Computed values

| formula | case | theory | remark | initial-state chemical shift of the In 1s binding energy from its mean in the defect-free film [eV] | initial-state indium 1s core-electron binding energy minus that of the same atom without the defect [eV] |
|---|---|---|---|---|---|
| amorphous indium-gallium oxide (2:1 In:Ga) | In atom (bonded to 6 O; 3.75 Å from the defect) at an O vacancy holding two H (charge 0; as two H on metals; the missing O was bonded to 3 In and 1 Ga; nearest metals Ga at 1.9 Å, In at 2.2 Å, In at 2.3 Å, In at 2.5 Å and In at 3.4 Å) | r2SCAN meta-GGA | not checked against measurements; a learned potential made the glass; with the core hole its sign may differ | -0.01 | 0.04 |
| a-InGaZnO (In:Ga:Zn = 1:2:1) | In atom (bonded to 5 O; 3.67 Å from the defect) at an O vacancy (charge +2; the missing O was bonded to 1 Ga and 3 Zn; nearest metals Zn at 2.2 Å, Zn at 2.4 Å, Ga at 2.7 Å, Zn at 2.9 Å and In at 3.5 Å) | r2SCAN meta-GGA | not checked against measurements; a learned potential made the glass; without the cell's charged background, about 0.2 eV higher per unit of positive charge; with the core hole its sign may differ | -0.20 | 0.00 |